With Stillinger-Weber (force field), we obtain for Hg$_{3}$SSe$_{2}$ [No. 156] (ε_[11$\bar{2}$0] = -1.6%, uniaxial) an energy relative to the unstrained cell of 1.259 meV/atom and a uniaxial stress, positive in tension of -0.930 GPa.
Calculations on rutile germanium dioxide [No. 136] (+2.4% strain along [110], no Poisson relaxation) with PET-OMAD-S+D3(BJ) (machine-learned potential) yield an energy relative to the unstrained cell of 7.708 meV/atom and a uniaxial stress, positive in tension of 10.64 GPa.
With DFT-LDA, we obtain for AgCuSe$_{4}$SiZn [No. 82] (+1% isotropic strain within the (100) plane) an energy relative to the unstrained cell of 1.014 meV/atom and a mean in-plane stress, positive in tension of 0.748 GPa.
With rVV10, we obtain for BaBi$_{2}$O$_{4}$ [No. 12] (-1.2% isotropic strain within the (100) plane) an energy relative to the unstrained cell of 1.270 meV/atom and a mean in-plane stress, positive in tension of -0.881 GPa.
Calculations on AlCdInSe$_{3}$Te [No. 1] (ε_[100] = +2.4%, uniaxial) with PET-OMat-S (machine-learned potential) yield an energy relative to the unstrained cell of 1.453 meV/atom and a uniaxial stress, positive in tension of 0.646 GPa.
Calculations on AlAs$_{4}$GaIn$_{4}$P$_{2}$ [No. 8] (-0.75% isotropic strain within the (001) plane) with GGA-PBEsol yield an energy relative to the unstrained cell of 1.228 meV/atom and a mean in-plane stress, positive in tension of -1.042 GPa.
Calculations on At$_{5}$Cs$_{2}$Li$_{3}$ [No. 12] (+2.4% isotropic strain within the (100) plane) with r²SCAN yield an energy relative to the unstrained cell of 2.136 meV/atom and a mean in-plane stress, positive in tension of 0.329 GPa.
With DFT-LDA, we obtain for aluminum monoxycarbide (Al$_{2}$CO) [No. 115] (-2% isotropic strain within the (001) plane) an energy relative to the unstrained cell of 6.536 meV/atom and a mean in-plane stress, positive in tension of -4.740 GPa.
Calculations on Bi$_{2}$MgO$_{6}$ [No. 136] (+0.5% isotropic strain within the (001) plane) with DFT-LDA yield an energy relative to the unstrained cell of 0.430 meV/atom and a mean in-plane stress, positive in tension of 1.059 GPa.
With r²SCAN, we obtain for SSe$_{4}$Zn$_{5}$ [No. 160] (-1.2% isotropic strain within the (11$\bar{2}$0) plane) an energy relative to the unstrained cell of 2.563 meV/atom and a mean in-plane stress, positive in tension of -1.561 GPa.
Calculations on scheelite-type lutetium orthovanadate (-0.5% isotropic strain within the (110) plane) with r²SCAN yield an energy relative to the unstrained cell of 0.433 meV/atom and a mean in-plane stress, positive in tension of -1.218 GPa.
With vdW-DF3-opt2, we obtain for InN$_{6}$ScW$_{2}$ [No. 6] (-3% isotropic strain within the (100) plane) an energy relative to the unstrained cell of 16.75 meV/atom and a mean in-plane stress, positive in tension of -6.043 GPa.